{"compound": "Ni(iPr-dad)2 adsorbed on Al-terminated Ni2Al3(10-11)", "system": "iPr-dad: 1,4-diisopropyl-1,4-diazabutadiene", "method": "detailed balance with unit sticking on rev-vdW-DF2", "remark": "this method missed its lab check on binding energies", "log10(kd/s⁻¹) for desorption at 200 °C": -7.3, "log10(kd/s⁻¹) for desorption at 300 °C": -2.7, "log10(kd/s⁻¹) for desorption at 400 °C": 0.6}
{"compound": "CHCCCH adsorbed on RuAl(110) exposing both Al and Ru atoms", "method": "detailed balance with unit sticking on optB88-vdW//rev-vdW-DF2", "remark": "the same calculation in rev-vdW-DF2 missed its lab check on binding energies", "log10(kd/s⁻¹) for desorption at 200 °C": -22.2, "log10(kd/s⁻¹) for desorption at 300 °C": -15.1, "log10(kd/s⁻¹) for desorption at 400 °C": -10.1}
{"compound": "surface-bound NH3 on aluminum-terminated NiAl(100)", "method": "detailed balance with unit sticking on r2SCAN+rVV10//rev-vdW-DF2", "remark": "the same calculation in rev-vdW-DF2 missed its lab check on binding energies", "log10(kd/s⁻¹) for desorption at 200 °C": 1.0, "log10(kd/s⁻¹) for desorption at 300 °C": 3.4, "log10(kd/s⁻¹) for desorption at 400 °C": 5.1}
{"compound": "CH3CHCH2 on η2-CuAl(001), Al/Cu termination, axes chosen so that b < c < a", "method": "detailed balance with unit sticking on RPBE//rev-vdW-DF2", "remark": "the same calculation in rev-vdW-DF2 missed its lab check on binding energies", "log10(kd/s⁻¹) for desorption at 200 °C": 12.0, "log10(kd/s⁻¹) for desorption at 300 °C": 12.9, "log10(kd/s⁻¹) for desorption at 400 °C": 13.6}